Compound, Symmetry, Method, Result
AlScO3, P21/m, DFT-HSE06, calculated energy band gap 6.8 eV
Nb3Ti3Ge4, Amm2, DFT-r2SCAN, atomic volume 16 Å^3/atom